Li$_{2}$PtSb in F$\bar{4}$3m, no. 216, element: Sb; PBEsol, harmonic; single-axis r.m.s. vibration amplitude of antimony at 298 K calculated with the PBEsol functional: 0.092 Å
half-Heusler HfIrSb in F-43m, element: Sb; PBEsol, harmonic; single-axis r.m.s. vibration amplitude of antimony at 298 K calculated with the PBEsol functional: 0.061 Å
MgRuRhSb in P4/nmm, no. 129, element: Sb; PBEsol, harmonic; single-axis r.m.s. vibration amplitude of antimony at 298 K calculated with the PBEsol functional: 0.060 Å